With r2SCAN+SOC, we obtain for Sr$_2$BiF$_2$(101) (space group I4/mmm) (d$_{slab}$ = 3.9 Å) an average DOS within approximately ±0.2 eV of the Fermi level of 0.438 states/eV per atom.
With TM, we obtain for CaScBi$_2$ (space group R-3m) an average DOS within approximately ±0.4 eV of the Fermi level of 0.591 states/eV per atom.